Calculated properties

| formula | symmetry | functional | result |
|---|---|---|---|
| Ir2CaSiAs | P4/nmm | DFT (r2SCAN) | mean Ca Bader volume 12.7 Å3; mean Ir Bader volume 23.3 Å3; mean Si Bader volume 11.3 Å3; mean As Bader volume 16.3 Å3 |
| Pt6NiSi2 | C2/m | DFT (r2SCAN) | mean Ni Bader volume 9.3 Å3; mean Pt Bader volume 17.2 Å3; mean Si Bader volume 7.8 Å3 |
| NpOS | P4/nmm | DFT (r2SCAN) | mean Np Bader volume 16.5 Å3; mean O Bader volume 10.4 Å3; mean S Bader volume 22.2 Å3 |
| AlRh5Ta2 | Pbam | DFT (r2SCAN) | mean Ta Bader volume 12.4 Å3; mean Rh Bader volume 17.2 Å3; mean Al Bader volume 5.4 Å3 |